Computed values

Crystal, Symmetry, Method, Result
AuPt₂B₂, I4/mmm, r2SCAN, platinum electric field gradient (Vzz) -11.4 ×10²¹ V/m²; EFG asymmetry parameter η at the Pt site 0.00; gold electric field gradient (Vzz) 16.1 ×10²¹ V/m²; EFG asymmetry parameter η at the Au site 0.00; Au quadrupolar coupling magnitude 213 MHz; Au NQR frequency ν_NQR (highest line) 107 MHz
Zn₂AuPtBa, I4mm, r2SCAN, platinum electric field gradient (Vzz) -11.5 ×10²¹ V/m²; EFG asymmetry parameter η at the Pt site 0.00